hexagonal BaTiSe₃ (barium titanium selenide) in No. 194 (relaxed using the r2SCAN functional) was studied in DFT-r2SCAN (remark: without dispersion, so weakly bound layers or chains may lie too far apart), where its ρ₀λ product along a (constant mean free path approximation) equals 164 ×10⁻¹⁶ Ω m², its c-axis ρ₀λ figure of merit in the constant-mean-free-path approximation equals 60.2 ×10⁻¹⁶ Ω m² and its ρλ product (constant mean free path, from the direction-averaged conductivity) equals 104 ×10⁻¹⁶ Ω m².

Within DFT-HSE06, trigonal Al₃Pt₂ in No. 164 (remark: not checked against measurements) is found to have a ρ₀λ product along a (constant mean free path approximation) of 14.3 ×10⁻¹⁶ Ω m², a c-axis ρ₀λ figure of merit in the constant-mean-free-path approximation of 28.3 ×10⁻¹⁶ Ω m² and a directionally averaged resistivity–mean free path product, constant-λ approximation of 17.1 ×10⁻¹⁶ Ω m².

Within DFT-r2SCAN, orthorhombic P₃Pd₃Sr₂ in No. 71 (relaxed using the r2SCAN functional, a the shortest axis and c the longest) is found to have a ρ₀λ product along a (constant mean free path approximation) of 20.9 ×10⁻¹⁶ Ω m², a ρ₀λ product along b (constant mean free path approximation) of 22.6 ×10⁻¹⁶ Ω m², a c-axis ρ₀λ figure of merit in the constant-mean-free-path approximation of 60.3 ×10⁻¹⁶ Ω m² and a ρλ product (constant mean free path, from the direction-averaged conductivity) of 27.6 ×10⁻¹⁶ Ω m².

Within r2SCAN + spin-orbit coupling, orthorhombic LaMg₂Ni in No. 63 (r2SCAN-relaxed structure, a < c < b) is found to have a ρ₀λ product along a (constant mean free path approximation) of 13.2 ×10⁻¹⁶ Ω m², a ρ₀λ product along b (constant mean free path approximation) of 35.8 ×10⁻¹⁶ Ω m², a c-axis ρ₀λ figure of merit in the constant-mean-free-path approximation of 22.5 ×10⁻¹⁶ Ω m² and a ρλ product (constant mean free path, from the direction-averaged conductivity) of 20.2 ×10⁻¹⁶ Ω m².

cubic BaPPt in No. 198 (relaxed using the r2SCAN functional) was studied in DFT-r2SCAN, where its ρ₀ × λ, isotropic constant electron mean free path equals 54.5 ×10⁻¹⁶ Ω m².

BaOs2P2 in I4/mmm (r2SCAN structure) was studied in LAK, where its ρ₀λ product along a (constant mean free path approximation) equals 18.3 ×10⁻¹⁶ Ω m², its c-axis ρ₀λ figure of merit in the constant-mean-free-path approximation equals 66.9 ×10⁻¹⁶ Ω m² and its ρλ product (constant mean free path, from the direction-averaged conductivity) equals 24.1 ×10⁻¹⁶ Ω m².

Within DFT-PBEsol, body-centered cubic elemental tantalum (relaxed using the r2SCAN functional) is found to have a ρ₀ × λ, isotropic constant electron mean free path of 4.21 ×10⁻¹⁶ Ω m².

Ti2Pd3 in Cmcm (r2SCAN structure, axes c < b < a) was studied in LAK, where its ρ₀λ product along a (constant mean free path approximation) equals 23.1 ×10⁻¹⁶ Ω m², its ρ₀λ product along b (constant mean free path approximation) equals 15.9 ×10⁻¹⁶ Ω m², its c-axis ρ₀λ figure of merit in the constant-mean-free-path approximation equals 14.8 ×10⁻¹⁶ Ω m² and its ρλ product (constant mean free path, from the direction-averaged conductivity) equals 17.3 ×10⁻¹⁶ Ω m².

vanadium aluminium carbide MAX phase in No. 194 was studied in r2SCAN + spin-orbit coupling (remark: not checked against measurements), where its ρ₀λ product along a (constant mean free path approximation) equals 8.83 ×10⁻¹⁶ Ω m², its c-axis ρ₀λ figure of merit in the constant-mean-free-path approximation equals 31.9 ×10⁻¹⁶ Ω m² and its directionally averaged resistivity–mean free path product, constant-λ approximation equals 11.6 ×10⁻¹⁶ Ω m².

Within DFT-PBEsol, Heusler LuPd₂Sn (relaxed using the r2SCAN functional) is found to have a ρ₀ × λ, isotropic constant electron mean free path of 13.8 ×10⁻¹⁶ Ω m².

Within DFT-HSE06, trigonal Br₂La₂P in No. 164 (relaxed using the r2SCAN functional) (remark: without dispersion, so weakly bound layers or chains may lie too far apart) is found to have a ρ₀λ product along a (constant mean free path approximation) of 23.1 ×10⁻¹⁶ Ω m², a c-axis ρ₀λ figure of merit in the constant-mean-free-path approximation of 2820 ×10⁻¹⁶ Ω m² and a ρλ product (constant mean free path, from the direction-averaged conductivity) of 34.5 ×10⁻¹⁶ Ω m².

Within RPBE, tetragonal Zr₂Si (dizirconium silicide) in No. 140 (remark: not checked against measurements) is found to have a ρ₀λ product along a (constant mean free path approximation) of 27.4 ×10⁻¹⁶ Ω m², a c-axis ρ₀λ figure of merit in the constant-mean-free-path approximation of 11.1 ×10⁻¹⁶ Ω m² and a directionally averaged resistivity–mean free path product, constant-λ approximation of 18.4 ×10⁻¹⁶ Ω m².

tetragonal Ga₃Rh in No. 136 (relaxed using the r2SCAN functional) was studied in r2SCAN + spin-orbit coupling, where its ρ₀λ product along a (constant mean free path approximation) equals 81.3 ×10⁻¹⁶ Ω m², its c-axis ρ₀λ figure of merit in the constant-mean-free-path approximation equals 40.4 ×10⁻¹⁶ Ω m² and its ρλ product (constant mean free path, from the direction-averaged conductivity) equals 60.8 ×10⁻¹⁶ Ω m².

CrB-type scandium monosilicide was studied in TASK (remark: not checked against measurements), where its ρ₀λ product along a (constant mean free path approximation) equals 45.7 ×10⁻¹⁶ Ω m², its ρ₀λ product along b (constant mean free path approximation) equals 31.1 ×10⁻¹⁶ Ω m², its c-axis ρ₀λ figure of merit in the constant-mean-free-path approximation equals 7.02 ×10⁻¹⁶ Ω m² and its directionally averaged resistivity–mean free path product, constant-λ approximation equals 15.3 ×10⁻¹⁶ Ω m².

Within DFT-HSE06, hexagonal Ge₄LaRh₆ in No. 187 (relaxed using the r2SCAN functional) is found to have a ρ₀λ product along a (constant mean free path approximation) of 29.9 ×10⁻¹⁶ Ω m², a c-axis ρ₀λ figure of merit in the constant-mean-free-path approximation of 17.4 ×10⁻¹⁶ Ω m² and a ρλ product (constant mean free path, from the direction-averaged conductivity) of 24.1 ×10⁻¹⁶ Ω m².

D019 AlLa₃ (relaxed using the r2SCAN functional) was studied in DFT-PBEsol, where its ρ₀λ product along a (constant mean free path approximation) equals 13.3 ×10⁻¹⁶ Ω m², its c-axis ρ₀λ figure of merit in the constant-mean-free-path approximation equals 19.5 ×10⁻¹⁶ Ω m² and its ρλ product (constant mean free path, from the direction-averaged conductivity) equals 14.9 ×10⁻¹⁶ Ω m².

orthorhombic GePd₂Y in No. 62 (r2SCAN-optimized geometry, lattice parameters a > b > c) was studied in DFT-r2SCAN, where its ρ₀λ product along a (constant mean free path approximation) equals 34.7 ×10⁻¹⁶ Ω m², its ρ₀λ product along b (constant mean free path approximation) equals 22.8 ×10⁻¹⁶ Ω m², its c-axis ρ₀λ figure of merit in the constant-mean-free-path approximation equals 48.8 ×10⁻¹⁶ Ω m² and its ρλ product (constant mean free path, from the direction-averaged conductivity) equals 32.2 ×10⁻¹⁶ Ω m².

Mg2Ga5 in I4/mmm (r2SCAN structure) was studied in r2SCAN + spin-orbit coupling, where its ρ₀λ product along a (constant mean free path approximation) equals 16.8 ×10⁻¹⁶ Ω m², its c-axis ρ₀λ figure of merit in the constant-mean-free-path approximation equals 30.1 ×10⁻¹⁶ Ω m² and its ρλ product (constant mean free path, from the direction-averaged conductivity) equals 19.7 ×10⁻¹⁶ Ω m².

Pd5Cu5B2 in F-43m (r2SCAN structure) was studied in r2SCAN + spin-orbit coupling, where its ρ₀ × λ, isotropic constant electron mean free path equals 22.6 ×10⁻¹⁶ Ω m².

hexagonal Os (osmium) in No. 194 was studied in RPBE (remark: not checked against measurements), where its ρ₀λ product along a (constant mean free path approximation) equals 6.60 ×10⁻¹⁶ Ω m², its c-axis ρ₀λ figure of merit in the constant-mean-free-path approximation equals 4.43 ×10⁻¹⁶ Ω m² and its directionally averaged resistivity–mean free path product, constant-λ approximation equals 5.67 ×10⁻¹⁶ Ω m².

Within LAK, hexagonal HfRhSn in No. 190 (relaxed using the r2SCAN functional) is found to have a ρ₀λ product along a (constant mean free path approximation) of 85.8 ×10⁻¹⁶ Ω m², a c-axis ρ₀λ figure of merit in the constant-mean-free-path approximation of 17.2 ×10⁻¹⁶ Ω m² and a ρλ product (constant mean free path, from the direction-averaged conductivity) of 36.8 ×10⁻¹⁶ Ω m².

Within DFT-r2SCAN, orthorhombic Ge₈Ni₅Sc₉ in No. 71 (relaxed using the r2SCAN functional, a the shortest axis and c the longest) is found to have a ρ₀λ product along a (constant mean free path approximation) of 14.1 ×10⁻¹⁶ Ω m², a ρ₀λ product along b (constant mean free path approximation) of 36.5 ×10⁻¹⁶ Ω m², a c-axis ρ₀λ figure of merit in the constant-mean-free-path approximation of 59.9 ×10⁻¹⁶ Ω m² and a ρλ product (constant mean free path, from the direction-averaged conductivity) of 26.1 ×10⁻¹⁶ Ω m².

Within LAK, Heusler ScCu2In in Fm-3m (remark: not checked against measurements) is found to have a ρ₀ × λ, isotropic constant electron mean free path of 14.0 ×10⁻¹⁶ Ω m².

tetragonal LaNi₉Si₂ in No. 141 (relaxed using the r2SCAN functional) was studied in DFT-PBEsol, where its ρ₀λ product along a (constant mean free path approximation) equals 27.5 ×10⁻¹⁶ Ω m², its c-axis ρ₀λ figure of merit in the constant-mean-free-path approximation equals 11.8 ×10⁻¹⁶ Ω m² and its ρλ product (constant mean free path, from the direction-averaged conductivity) equals 19.1 ×10⁻¹⁶ Ω m².